First-principles data

La₆In₅Sn (Cmmm, #65) by DFT (r2SCAN) => In 5p PDOS per atom integrated over occupied states 1.9, normalized first moment of the occupied In 5p projected density of states about EF -1.63 eV, Sn 5s PDOS per atom integrated over occupied states 1.4, normalized first moment of the occupied Sn 5s projected density of states about EF -7.34 eV, Sn 5p PDOS per atom integrated over occupied states 2.7, normalized first moment of the occupied Sn 5p projected density of states about EF -1.99 eV
Zr₈C₄N₃ (C2/m, #12) by DFT (r2SCAN) => second-order elastic constant C44 156 GPa, second-order elastic constant C55 154 GPa, second-order elastic constant C66 149 GPa, second-order elastic constant C15 0.7 GPa, second-order elastic constant C25 0.2 GPa, second-order elastic constant C35 0.7 GPa